Simulation summary

With RPBE, we obtain for Sb substituting for Si at the Σ3 (112)[1-10] symmetric tilt grain boundary in fluorite CoSi2 (one solute atom per 1.04 nm²) (remark: not checked against measurements) a segregation energy at the most stable site, relative to a substitutional site in bulk CoSi2 (negative = favorable segregation) of -0.64 eV.